AgBi2O2Br3 (space group Imm2, orthorhombic); r²SCANh; net magnetization 0.0 μ_B/atom
YFeGe2 (space group P21/m, monoclinic); r2SCAN; net magnetization 0.0 μ_B/atom
Ta2Nb4OsAu2 (space group I4/mmm, tetragonal); r2SCAN; ΔHf 0.0 eV/atom
monoclinic double perovskite strontium yttrium niobate; r2SCAN; ΔHf -3.4 eV/atom
SrB2O3F2 (space group P21/c); G₀W₀@r²SCAN, before the exciton; one-shot GW bandgap before subtracting the exciton binding energy 10.90 eV
TlAgCd2S4 (space group I-4, tetragonal); r²SCAN+rVV10; ΔHf -0.5 eV/atom
CaRh3Ge2 (space group P6/mmm); r2SCAN; net magnetization 0.0 μ_B/atom
Sc3Os2Al (space group P4/mmm, tetragonal); r2SCAN; V/N 17 Å³ per atom